DFT results

formula & space group & functional & calculated density [g/cc] & energy above the lowest-energy combination of other phases [meV/atom] & cohesive energy of the solid [eV atom⁻¹] & DOS at the Fermi level [per eV per atom] \\
\hline
cadmium indium oxide (Cd3InO4) & No. 121 & r²SCAN & 6.55 & 104 & 3.37 & 0.11 \\